Calculated properties

When the indium scandium aluminum nitride InSc2Al4N7 (R3m) (with the lattice vectors of InGa2Al4N7) is calculated with r2SCAN meta-GGA, the hole effective mass (harmonic mean over directions) is 0.801 m_e.